First-principles data

We ran B2GP-PLYP-D3(BJ)//ωB97X-D3(BJ) on the gas-phase dissociative ionization e⁻ + NiOCl → NiO⁺ + Cl + 2 e⁻ (remark: not checked against measurements) and found that its minimum energy thermochemically required for the reaction at 0 K is 12.14 eV.
We ran RPBE on r²SCAN+rVV10 geometries on a shorted metal-insulator-metal capacitor with NiAl(110) electrodes and a wurtzite GaN(0001) dielectric (single-domain film of 8 cation layers, abrupt interfaces, CsCl-type NiAl coherently strained to the film) (remark: not checked against measurements; a band edge is near the Fermi level in r2SCAN+rVV10, so carriers may spill into the film) and found that its out-of-plane electric field E_film (negative if opposed to the polarization P) is 4.3 MV/cm.
When ZrO₂:Si (Pca2₁, Si on 3.12% of cation sites) (fully relaxed Zr₃₁SiO₆₄ supercell, one special quasi-random structure) is calculated with DFT-PBEsol, the average clamped static dielectric constant is 28.0, the static dielectric constant for E ∥ a (long axis), clamped cell is 23.1, the clamped static relative permittivity along b is 31.6 and the ε_cc(0) at fixed strain, c being the polar axis is 29.2.
We ran r²SCAN on r²SCAN+rVV10 geometries on a surface O atom (bonded to Hf, and to Hf of the adsorbate; accepting an H bond from O; level with the adsorbate-free surface's top heavy atom) beside the adsorbed product of the step O-Hf(NEtMe)3* → O-Hf(NEtMe)(NMeCHMe)* + HNEtMe (earlier: Hf(NEtMe)4 binds at O-H and loses NEtMe as HNEtMe) on OH-terminated m-HfO₂(1̄11) (terminal OH: 2.3 nm⁻², bridging OH: 2.3 nm⁻²) (adsorption density 0.76 nm⁻²) (remark: the product may have lower forms) and found that its net Bader charge of the oxygen atom in the ground state is -1.24 e and its q_Bader(O) with the core hole (hole charge included) is -0.75 e.
When an O atom (bonded to 4 In; to 3 In without the defect; 2.66 Å from the defect) at an O vacancy holding one H (charge +1; as H on metal; the missing O was bonded to 3 In; nearest metals In at 1.6 Å, In at 2.2 Å, In at 2.4 Å, In at 3.1 Å and In at 3.8 Å) in amorphous In₂O₃ (a-In₂O₃) is calculated with DFT (r2SCAN) (remark: not checked against measurements; a learned potential made the glass; includes a lasting rearrangement of the glass; without the cell's charged background, about 0.2 eV higher per unit of positive charge; with the core hole its sign may differ), the O 1s binding energy shift in the initial-state approximation, relative to the O mean in the pristine film is 0.17 eV and the defect-induced initial-state shift in the O 1s binding energy of the same atom is 0.15 eV.
We ran DFT (LDA) on an antiparallel bilayer of PtS2 sliding from AbC AcB to AbC BaC stacking (at -4% biaxial strain, sites lettered from the bottom, anions in capitals) (remark: not checked against measurements) and found that its monolayer 2D elastic constant C11 is 93.0 N/m and its monolayer 2D elastic constant C12 is 34.3 N/m.
When the gas-phase reaction Sb(iPr)Cl2 → SbCl2 + iPr is calculated with CCSD(T)//PBE0-D3(BJ), the BDE_298 is 232.7 kJ mol⁻¹.
We ran scalar-relativistic r²SCAN on an isolated pair of neutral Ag and Sb atoms (lowest electronic state found) and found that its energy of the second-lowest electron configuration found relative to the lowest at r = 0.5 Å is 0.81 eV, its energy of the second-lowest electron configuration found relative to the lowest at r = 0.6 Å is 0.99 eV, its energy of the second-lowest electron configuration found relative to the lowest at r = 1.1 Å is 0.75 eV, its energy of the second-lowest electron configuration found relative to the lowest at r = 1.2 Å is 0.47 eV, its energy of the second-lowest electron configuration found relative to the lowest at r = 1.3 Å is 0.05 eV and its energy of the second-lowest electron configuration found relative to the lowest at r = 1.4 Å is 0.50 eV.
When the gas-phase dissociative electron attachment e⁻ + ZnEt(OEt) → ZnEt + OEt⁻ is calculated with ωB97M-V//ωB97X-D3(BJ) (remark: not checked against measurements), the minimum energy thermochemically required for the reaction at 0 K is 2.08 eV.
When the gas-phase reaction S(NEt2)2 → S(NHEt)(NEt2) + C2H4 is calculated with CCSD(T)//PBE0-D3(BJ) (remark: not checked against measurements), the ΔH‡ (298 K), one step is 276.4 kJ mol⁻¹.
We ran r²SCAN ΔSCF on an O atom (of a hydroxyl; neighbours Ga at 1.89 Å (which has 4 O), Ga at 2.00 Å (5 O); H at 0.973 Å; 0.97 Å from the defect) at an O vacancy holding two H (charge +2; as one H on metal and a hydroxyl; the missing O was bonded to 4 Ga; nearest metals Ga at 1.8 Å, Ga at 2.0 Å, Ga at 2.2 Å, Ga at 2.2 Å and Ga at 3.3 Å) in amorphous In-Ga oxide (In:Ga = 1:2) (remark: a learned potential made the glass; without the cell's charged background, about 0.2 eV higher per unit of positive charge) and found that its ΔE_B(O 1s) with respect to the pristine-film O average is 1.94 eV.
We ran hybrid DFT (HSE06) on interstitial O near the interface of SiO2 on Si3N4 (1.9 Å into the amorphous SiO2 from interface 1, bonded to 2 Si at charge +2, bonded to 2 Si at charge -2) (remark: one site in one model; includes a wider rearrangement of the stack; the defect moves or rebonds away from this site; not converged with the cell's size; this method missed its lab check) and found that its vertical defect level above the valence band edge of amorphous Si₃N₄, charge state +2 to +1 is 1.58 eV, its lattice relaxation energy following the vertical +2 → +1 transition is 1.32 eV, its vertical defect level above the valence band edge of amorphous Si₃N₄, charge state +1 to +2 is -0.38 eV, its lattice relaxation energy following the vertical +1 → +2 transition is 0.63 eV and its mass-weighted structural difference between the equilibrium geometries in charge states +2 and +1 is 1.6 amu^½ Å.
When Mo vacancy in Al8Mo3 [C2/m] (cell with β = 101°) is calculated with DFT-PBEsol (remark: the same calculation in r2SCAN missed its lab check on diffusion in compounds), the effective defect formation energy in the stoichiometric compound at 300 °C is 1.66 eV.
When Al(CH₃)₂Cl* → Al(CH₃)Cl* + CH₃* on Al/Co-terminated CoAl(110) is calculated with r²SCAN+rVV10//rev-vdW-DF2 (remark: the same calculation in rev-vdW-DF2 missed its lab check; it probably has a faster way to split; the slab's lower magnetic state isn't used), the E_a from the adsorbed reactant is 0.09 eV and the apparent activation energy relative to the gas-phase reactant is -1.63 eV.
When initially bare ZrO₂(1̄11) (monoclinic phase) + 3.0 HCl/nm² adsorbed (1.33 nm^2 surface supercell) is calculated with rev-vdW-DF2//r²SCAN+rVV10, the vacuum level shift relative to the unmodified surface, referenced to the electrostatic potential deep in the slab is 0.48 eV.
When the reaction SiCl3I* → SiCl2I* + Cl* on Si-terminated TaSi2(10-12) is calculated with harmonic transition-state theory on optB88-vdW//rev-vdW-DF2 (remark: the same calculation in rev-vdW-DF2 missed its lab check on barriers), the log10 of the forward rate constant in s⁻¹ at 200 °C is 7.6, the log10 of the forward rate constant in s⁻¹ at 300 °C is 8.4, the log10 of the forward rate constant in s⁻¹ at 400 °C is 9.0, the lg(k_rev/s⁻¹) at 300 °C, site-normalised, unit coverages is -2.1 and the log10 of the reactive uptake coefficient per gas-surface collision at T = 300 °C is -3.4.
When interstitial C at the (211) TB in C11b-type WSi₂ (1 solute atom per 0.85 nm²) is calculated with DFT-PBEsol (remark: not checked against measurements), the ΔW_sep per solute atom (Rice-Wang), solute at the most stable site of either fracture surface, negative for embrittlement is -1.18 eV.
When NCHO on Cu(111) is calculated with rev-vdW-DF2, the net Bader charge of the adsorbate is -0.97 e, the work function change upon adsorption at one adsorbate per 0.9 nm² is -0.06 eV and the highest harmonic vibrational frequency of the adsorbate is 2922 cm^-1.
We ran HSE06-D3(BJ)//r²SCAN+rVV10 on the etch step (*O)2Si(OH)2 + HCl(g) → (*O)2SiCl(OH) + H2O(g) (HCl replacing OH) on OH-covered amorphous SiO₂ (4.1 nm⁻²) (site with one Si atom initially bonded to four O atoms (1.60, 1.63, 1.64, 1.64 Å), 1.45 nm² surface cell) (remark: not checked against measurements; one patch of a glass that a learned potential made; one site of one small amorphous model; the surface is metastable, as it has a lower form) and found that its E_ads of the reactant prior to reaction (more negative = stronger binding) is -0.36 eV, its ΔE (separated reactants → separated products) is 0.28 eV, its E(adsorbed products) − E(separated reactants) is 0.29 eV and its energy to desorb the gaseous product is 0.00 eV.
We ran rev-vdW-DF2 on the loss of one O atom from adsorbed RuOF₄ to the Ru(0001) surface, leaving RuF₄* and O* (remark: the saddle has no imaginary mode on a rigid slab) and found that its d_TS(Ru-O), breaking bond is 2.46 Å, its net charge on the adsorbate at the saddle point (Bader partitioning) is -1.80 e and its ZPE correction to the forward barrier is -0.02 eV.
When an acac overlayer on the (111) face of molybdenum (1.55 nm² cell, acac: acetylacetonate) is calculated with rev-vdW-DF2, the electron work function at a surface coverage of 0.6 nm⁻² is 4.00 eV, the mean Bader partial charge summed over each adsorbate, at 0.6 adsorbates per square nanometer is -1.65 e, the electron work function at a surface coverage of 1.9 nm⁻² is 3.16 eV, the mean Bader partial charge summed over each adsorbate, at 1.9 adsorbates per square nanometer is -1.65 e, the electron work function at a surface coverage of 2.6 nm⁻² is 3.24 eV and the mean Bader partial charge summed over each adsorbate, at 2.6 adsorbates per square nanometer is -1.47 e.
When the pre-reaction complex of the gas-phase protolysis Al(C₂H₅)₃ + N₂H₄ → Al(NH₂NH)(C₂H₅)₂ + C₂H₆ (multiplicity = 1) is calculated with ωB97X-D3(BJ), the entropy relative to the separated reactants at 298 K and 1 bar is -170.2 J/(mol K) and the Hirshfeld partial charge summed over the first reactant's atoms is -0.29 e.
When interstitial H near the interface of nitrided SiO2 on the polar faces of 4H-SiC (1.9 Å into the amorphous SiO2 from interface 1, the Si face, (0001), of 4H-SiC against nitrided SiO2, bonded to 1 N at charge +1, bonded to 1 Si at charge -1) is calculated with HISS (remark: one site in one model; a metastable level in HSE06; the same calculation in HSE06 missed its lab check), the (0/-1) charge transition level above the VBM of 4H-SiC is 1.01 eV.
We ran ωB97M-V//ωB97X-D3(BJ) on gaseous Nb(SiH3)F4 (name: tetrafluoro(silyl)niobium) and found that its √⟨r²⟩ of the orbital emptied upon vertical ionization is 1.7 Å.
When the gas-phase ion-pair formation e⁻ + InMe(SMe) → InMe⁺ + SMe⁻ + e⁻ is calculated with CCSD(T)//ωB97X-D3(BJ) (remark: not checked against measurements), the minimum energy thermochemically required for the reaction at 0 K is 7.13 eV.
We ran HISS on H interstitial in amorphous Ga-Zn-O (Ga:Zn = 5:1) (E_F − E_CBM = 0, Δμ = 0 with respect to ½H₂) (remark: a learned potential made the glass; not checked against measurements) and found that its sample-to-sample standard deviation of the lowest-energy-site formation energy, charge state +1 is 0.29 eV and its SD over samples of E_f at the most stable site (q = -1, hydride only at q = -1) is 0.21 eV.
We ran PBEsol (partly with r²SCAN force constants) + T-matrix and Boltzmann transport on Rh_{Ga} in Ga1 N1 (+2 charge state, 1 × 10²⁰ defects per cm³, excluding scattering by free carriers, isotropic average) (remark: the same calculation in r2SCAN missed its lab check on dopants that give free carriers; the defect's scattering is probably a little low; from a small supercell, whose images affect the defect strongly) and found that its phonon thermal conductivity at 300 K with mean free paths limited to 20 nm by boundary scattering is 15.3 W/mK, its phonon thermal conductivity at 300 K with mean free paths limited to 100 nm by boundary scattering is 32.4 W/mK and its phonon thermal conductivity at 300 K with mean free paths limited to 1000 nm by boundary scattering is 63.9 W/mK.
We ran rev-vdW-DF2//r²SCAN+rVV10 on the reaction Al* + 3 F* + 3 CH3SH(g) → Al(SCH3)3(g) + 3 HF(g) at the added Al atom (originally bonded to 5 F) on α-AlF₃(011̄2) plus one AlF₃ unit (1.92 nm^2 surface supercell) (remark: r2SCAN+rVV10 missed its lab check on which materials etch) and found that its ΔE_overall per atom removed is 5.06 eV.
When the reaction BuSH → SBu* + H* (by S-H scission; BuSH = butanethiol) on amorphous TiO₂ with 4.1×10¹⁴ OH/cm² (simulation cell cross-section 1.46 nm²) is calculated with ωB97M-V//r²SCAN+rVV10 (remark: r2SCAN+rVV10 missed its lab check on barriers; one patch of a glass that a learned potential made), the barrier height measured from the adsorbed state is 0.49 eV and the transition-state energy referenced to the reactants at infinite separation is -0.63 eV.
We ran r²SCAN+rVV10 on one tungsten atom on free-standing monolayer 1H-WS₂ with oxygen in place of one sulfur of the upper face (remark: this method missed its lab check) and found that its transition-state energy for penetration relative to the free atom is 0.49 eV, its energy at the through-sheet saddle point with respect to bulk tungsten is 8.84 eV and its transition-state energy for passing through the sheet, relative to an adatom on the pristine sheet is 1.91 eV.
When the reaction Si-N + H2S → Si-SH + H-N of one molecule with one Si-N bond in amorphous SiN:H network in which H makes up 20% of the atoms (Si₄₄N₆₂H₂₆ cell) (at one 1.79 Å bond picked for a low transition state, for a low product and as typical, with the attacked Si bonded to 1 H and 3 N, and the leaving N to 1 H and 2 Si at angles of 109° and 136° to the bond, in the product) is calculated with r²SCAN+rVV10 (remark: the glass is a bond-switching model), the separation between the Si under attack and the departing N is 2.62 Å, the distance from the molecule-derived S to the attacked Si site is 2.15 Å, the S–H distance (S from the molecule, H the transferred atom) is 2.73 Å and the distance between the leaving N and the transferred H is 1.02 Å.
We ran RPBE//rev-vdW-DF2 on the surface reaction CHNH* → HCN* + H* on the Si-terminated PtSi(011) surface (axes b < a < c) (remark: not checked against measurements) and found that its energy of reaction with all species adsorbed separately is -0.22 eV.